crystal	space group	theory	vibrational free energy (50 K) [meV/atom]	vibrational free energy (100 K) [meV/atom]	vibrational free energy (200 K) [meV/atom]	vibrational free energy (298 K) [meV/atom]	vibrational free energy (600 K) [meV/atom]	vibrational free energy (1000 K) [meV/atom]
BCuS2	P21, no. 4	r²SCAN	60	58	45	24	-77	-266
MnC10O2N8H8	P-1, no. 2	r²SCAN+rVV10	178	176	169	158	99	-18
CuLaMgS3	P21/m, no. 11	r²SCAN	34	31	14	-13	-139	-365
Fe2C2N3H3F5	C2/c	r²SCAN	134	133	124	109	34	-110
F15FeZr3	R-3c, no. 167	r²SCAN+U	56	54	44	27	-67	-248
Si64Zr	P-43m, no. 215	r²SCAN	60	59	51	35	-53	-225
AsAuSe	Cm, no. 8	r²SCAN+rVV10	25	19	-6	-42	-195	-458
HfMnO8Sb2	Cmmm, no. 65	r²SCAN+U	69	68	60	44	-38	-202
Gd2S3	Pnma	r²SCAN	33	29	11	-17	-147	-379
Ag5Ba2S6Y	C2/m, no. 12	r²SCAN	25	19	-6	-43	-197	-462
HfS6Zr2	C2/m, no. 12	r²SCAN+rVV10	40	37	22	-3	-120	-334
Ba2Cr3As2O2	I4/mmm	r²SCAN	36	33	15	-13	-139	-366